1. gaseous SbCl3(py), name: trichloro(pyridine)antimony: ωB97X-D3(BJ) q$_{Hirshfeld}$(Sb) 0.45 e, lowest Hirshfeld partial charge on any Cl atom -0.24 e, most positive chlorine Hirshfeld atomic charge -0.19 e, Hirshfeld population charge on the pyridine ligand 0.17 e